Computed values

With revPBE, we obtain for an atomically thin sheet of WMoSe4 (uniaxially strained by +2.25% along a shortest lattice vector, transverse dimensions unchanged) an electron effective mass of 0.42 m_e.